Simulation summary

crystal; space group; case; method; result
Sc2Ti2N3; R-3m, rhombohedral; spin polarization neglected; r²SCAN; "ρ 4.56 g/cm³; cohesive energy of the solid 6.30 eV per atom; density of states at the Fermi level 0.593 per eV per atom"
TcO3F; P21/c; -; r2SCAN+rVV10; total magnetic moment per atom 0.00 μB/atom
Zr4O; R-3m, rhombohedral; -; r²SCAN; formation energy per atom -1.01 eV per atom
W3Ge; I4/mmm, tetragonal; face: (0 0 1); r2SCAN+rVV10; "weighted surface energy of the Wulff shape 1.95 J/m²; area fraction of the dominant facet family in the Wulff shape 51 %; flatness of the equilibrium crystal habit 2.48; equilibrium crystal shape (ECS) elongation 1; sphericity of the Wulff shape 0.80; nanoparticle formation energy (size 5 nm) 0.415 eV per atom"
CuTcO4; P3121, trigonal; -; r2SCAN+U; "G 5 GPa; Young's modulus 12 GPa"
Ni6Ga2O9; P-31m, trigonal; -; r2SCAN+U; volume per atom 9.6 A^3/atom
Ba2Zn2As2O; P-4m2, tetragonal; -; r2SCAN+rVV10; "ρ 5.84 g/cm³; decomposition energy (negative if stable) 56 meV atom⁻¹; cohesive energy of the solid 3.77 eV per atom"
Ge2S3; P21/c, monoclinic; -; r²SCAN; volume per atom 25.8 A^3/atom
CsMgSc23Hf6Se32S16; P2/m; -; r2SCAN+rVV10; "area fraction of the dominant facet family in the Wulff shape 80 %; flatness of the equilibrium crystal habit 7.01; equilibrium crystal shape (ECS) elongation 1.06; nanoparticle formation energy (size 5 nm) -1.831 eV per atom"
CuVMo2N4; P-6m2, hexagonal; -; r²SCAN; volume per atom 10.1 A^3/atom
Li4Sn; C2/m, monoclinic; -; r2SCAN+rVV10; formation energy per atom -0.38 eV per atom
LaGaN; Cmcm; -; r2SCAN+rVV10; "G 55 GPa; Young's modulus 141 GPa"